Simulation summary

SrHf₂N₃ (strontium hafnium nitride) (space group P3̄m1, no. 164)
functional: r²SCAN
average volume per atom: 13.3 Å³/atom

CsGeSe₂ (space group C2/m, no. 12)
functional: the Bethe-Salpeter equation (on r2SCAN's bands)
BSE-calculated electron–hole binding energy of the lowest-lying spin-singlet exciton: 0.653 eV
E(first bright exciton) − E(S_1): 0.000 meV
energy spacing from the lowest singlet exciton (S_1) to the first nondark one: 0.000 meV
first bright exciton's total oscillator strength: 0.44 per nm³
first bright exciton's oscillator strength in its most strongly absorbed polarisation: 1.3 per nm³
exciton singlet–triplet splitting: 163.1 meV

Ag₂Te₃ (silver telluride) (space group R3̄m, no. 166), (101̄1) face
functional: r2SCAN+rVV10
γ_surf: 0.46 J/m^2

Si₄As₂O₁₁ (space group P1, no. 1)
functional: r2SCAN, static, by perturbation theory
largest zero-frequency second-harmonic coefficient d for co-polarized fields: 1.36 pm/V
static powder d_eff: 0.78 pm/V

LN-type ZnTiO₃
functional: r2SCAN+U
modulus of rigidity (G): 82 GPa
modulus of elasticity in tension: 217 GPa

CoCu3Be4 (space group Im-3m)
functional: r²SCAN
calculated density: 6.34 g/cm³
ΔE vs. competing phases: 2 meV/atom
atomization energy per atom: 4.11 eV atom⁻¹
electronic DOS g(E_F): 0.22 per eV per atom

Li₂Zn₄O₅ (lithium zinc oxide) (space group I4̄, no. 82)
functional: r²SCAN
ΔE_f: -1.71 eV atom⁻¹

Ti₅ON₄ (space group C2/m, no. 12)
functional: r²SCAN
superconducting gap variation across the Fermi surface (r2SCAN, SOC-corrected where applicable): 43 %
r2SCAN London penetration depth λ_L in the clean limit, including any SOC correction: 49 nm
r2SCAN superconducting coherence length in the clean limit, including any spin-orbit correction: 27 nm
λ_ep⟨(ħω)²⟩ in r²SCAN, including any correction for spin–orbit coupling: 1252 meV²
Allen-Dynes logarithmic average frequency ω_ln (r2SCAN, any SOC correction included): 32.8 meV
pair-breaking current density in the absence of defects: 155 MA/cm²

MgBe2S3 (space group Cmc21)
functional: r2SCAN+rVV10
average volume per atom: 16.7 Å³/atom

Si₁₃As₉ (space group P2/m, no. 10)
functional: r²SCAN
average volume per atom: 26.3 Å³/atom

Pt₂WO₄ (platinum tungsten oxide) (space group C2/c, no. 15)
functional: r²SCAN
ρ_ph(300 K) along the best-conducting direction (r2SCAN): 5.68 μΩ·cm
ρ_max/ρ_min over crystal directions in r2SCAN: 163.24
phonon-limited resistivity at 77 K from the Ziman formula (r2SCAN): 1.63 μΩ·cm
temperature coefficient of the phonon-limited resistivity at 300 K in r2SCAN: 0.358 % per K
τ_Drude (300 K, r2SCAN): 31.9 fs
unscreened plasma frequency ω_p from the r²SCAN functional: 4.24 eV

LiVO₃ (lithium vanadium oxide) (space group P2₁/c, no. 14)
functional: r²SCAN
bulk modulus K: 35 GPa

Zr₂TiIr₃BiSb₂ (space group I4̄m2, no. 119)
functional: r2SCAN with the gap of HSE06, with independent particles
film extinction coefficient at 365 nm: 2.66
film n at 365 nm: 4.19

Tb₅YN₄ (terbium yttrium nitride) (space group P3̄m1, no. 164)
functional: r²SCAN
bulk modulus K: 101 GPa

La3RhO7 (space group Cmcm)
functional: r²SCAN
remark: the magnetic order is undecided
site magnetic moment (max.): 0.89 μ_B
μ_0M: 0.15 T
FM stabilisation energy against the most favourable competing order: 1 meV per magnetic atom

La₂TiO₅ (lanthanum titanium oxide) (space group P2₁/c, no. 14)
functional: GGA-PBEsol
calculated density: 5.51 g/cm³
ΔE vs. competing phases: 47 meV/atom
measured: La2TiO5 (Pnma): density = 5500 kg/m³